First-principles data

## regular Si-N bond near the interface of nitrided SiO2 on Si(001), 1.5 Å into the amorphous SiO2 from interface 1, total charge 0, reaction: Si-N + H2 → Si-H + H-N
HSE results
remark: one path at one site in one model; may include a change elsewhere in the stack; not checked against measurements
relative energy of the transition state (zero: separated neutral site and H2 gas molecule): 2.41 eV
energy of the final state with respect to the neutral site plus free H2: 0.50 eV

## O vacancy close to the interface between SiO2 and 4H-SiC(11-20), 0.0 Å into the amorphous SiO2 from interface 1, total charge 0, reaction: Si-Si + H2 → Si-H + H-Si
RPBE results
remark: one path at one site in one model; may include a change elsewhere in the stack; not checked against measurements
relative energy of the transition state (zero: separated neutral site and H2 gas molecule): 2.47 eV
energy of the final state with respect to the neutral site plus free H2: 0.81 eV

## V_O defect in the interface region of a-SiO2 on a-InGaZnO4, interface model 2, 1.3 Å into the amorphous InGaZnO4 from interface 2, total charge 0, reaction: the O vacancy + H2 → 2 H on its cations
r2SCAN+rVV10 results
remark: one path at one site in one model; an end point may not be fully relaxed; more than one step, with one saddle converged; not checked against measurements
relative energy of the transition state (zero: separated neutral site and H2 gas molecule): 1.53 eV

## intact Al–O bond near the amorphous Al2O3/amorphous InGaZnO4 interface, 0.1 Å into the amorphous InGaZnO4 from interface 1, total charge 0, reaction: Al-O + H2 → Al-H + H-O
HSE results
remark: one path at one site in one model; the bonds that change differ from those named; a doubtful saddle; no saddle lies above both ends; not checked against measurements
relative energy of the transition state (zero: separated neutral site and H2 gas molecule): 2.19 eV

## regular Al-O bond near the interface of Al2O3 on cation-terminated In0.5Ga0.5As(001), 1.3 Å into the amorphous Al2O3 from interface 1, the upper cation-terminated (001) face of In0.5Ga0.5As against Al2O3, total charge 0, reaction: among the atoms of Al-O + H2, a step that breaks Ga-O, O-Al, O-Al and H-H and forms Ga-H, In-O and O-H
r²SCAN results
remark: one path at one site in one model; a more direct path may be much lower; not checked against measurements
relative energy of the transition state (zero: separated neutral site and H2 gas molecule): 2.24 eV

## an O vacancy near the interface of amorphous Al2O3 on amorphous InGa3Zn2O8, 5.1 Å into the amorphous Al2O3 from interface 2, total charge 0, reaction: the O vacancy + H2 → 2 H on its cations
RPBE results
remark: one path at one site in one model; not checked against measurements
relative energy of the transition state (zero: separated neutral site and H2 gas molecule): 1.87 eV
energy of the final state with respect to the neutral site plus free H2: 0.49 eV

## V_O near the a-Al2O3/bixbyite-In2O3(001) interface, 4.7 Å into the bixbyite In2O3 from interface 1, total charge 0, reaction: the O vacancy + H2 → 2 H on its cations
r²SCAN results
remark: one path at one site in one model; an end point may not be fully relaxed; not checked against measurements
relative energy of the transition state (zero: separated neutral site and H2 gas molecule): 1.76 eV
energy of the final state with respect to the neutral site plus free H2: 0.42 eV

## a regular Si-O bond near the interface of HfO2/SiO2 on Si0.75Ge0.25(001) strained to Si, 0.5 Å into the amorphous SiO2 from interface 1, the upper (001) face of Si0.75Ge0.25 against SiO2, total charge 0, reaction: Si-O + H2 → Si-H + H-O
HISS results
remark: one path at one site in one model; may include a change elsewhere in the stack; not checked against measurements
relative energy of the transition state (zero: separated neutral site and H2 gas molecule): 2.12 eV
energy of the final state with respect to the neutral site plus free H2: 0.90 eV

## V_O near the a-Al2O3/a-In3GaZn2O8 interface, 1.4 Å into the amorphous Al2O3 from interface 2, total charge 0, reaction: the O vacancy + H2 → 2 H on its cations
HSE results
remark: one path at one site in one model; not checked against measurements
relative energy of the transition state (zero: separated neutral site and H2 gas molecule): 1.61 eV
energy of the final state with respect to the neutral site plus free H2: -0.65 eV

## regular Al-O bond near the interface of amorphous Al2O3 on β-Ga2O3(-201), 1.7 Å into the amorphous Al2O3 from interface 1, total charge 0, reaction: among the atoms of Al-O + H2, a step that breaks Al-O and forms Al-H
RPBE results
remark: one path at one site in one model; a more direct path may be much lower; an end point may not be fully relaxed; not checked against measurements
relative energy of the transition state (zero: separated neutral site and H2 gas molecule): 3.09 eV

## intact Hf–O bond near the amorphous HfO2/amorphous In3GaZn2O8 interface, 1.7 Å into the amorphous HfO2 from interface 1, total charge 0, reaction: among the atoms of Hf-O + H2, a step that breaks Zn-O and H-H and forms In-H, Zn-O and O-H
HSE results
remark: one path at one site in one model; a more direct path may be much lower; not checked against measurements
relative energy of the transition state (zero: separated neutral site and H2 gas molecule): 0.71 eV

## intact Al–O bond near the amorphous Al2O3/amorphous InGaZn4O7 interface, 2.9 Å into the amorphous Al2O3 from interface 1, total charge 0, reaction: Al-O + H2 → Al-H + H-O
r²SCAN results
remark: one path at one site in one model; not checked against measurements
relative energy of the transition state (zero: separated neutral site and H2 gas molecule): 1.32 eV
energy of the final state with respect to the neutral site plus free H2: 1.19 eV

## vacant O site near the interface of (001)-oriented monoclinic HfO2 on amorphous SiO2, 5.9 Å into the monoclinic HfO2 from interface 1, total charge 0, reaction: among the atoms of the O vacancy + H2, a step that breaks Hf-H, Hf-H and Hf-H and forms Hf-H and Hf-H
HISS results
remark: one path at one site in one model; a more direct path may be much lower; not checked against measurements
relative energy of the transition state (zero: separated neutral site and H2 gas molecule): -0.69 eV

## V_O near the a-HfO2/a-InGaZn4O7 interface, 0.6 Å into the amorphous InGaZn4O7 from interface 1, total charge 0, reaction: the O vacancy + H2 → 2 H on its cations
RPBE results
remark: one path at one site in one model; the H2 is bound to the site; not checked against measurements
relative energy of the transition state (zero: separated neutral site and H2 gas molecule): 1.93 eV

## intact Ga–O bond near the amorphous HfO2/amorphous InGaZnO4 interface, 1.4 Å into the amorphous InGaZnO4 from interface 1, total charge 0, reaction: among the atoms of Ga-O + H2, a step that breaks Ga-H, Ga-H and O-H and forms Ga-H, Ga-H and O-H
HISS results
remark: one path at one site in one model; a more direct path may be much lower; not checked against measurements
relative energy of the transition state (zero: separated neutral site and H2 gas molecule): 1.75 eV